Computed values

ωB97M-V/SMD//B3LYP-D4 with no outer waters gives the [LaF(H2O)8]²⁺ complex in water (capped square antiprismatic, singlet) a WBI(La–F) of 0.41, a WBI_min(La–OH2) of 0.20 and a largest La–water Wiberg bond order of 0.25.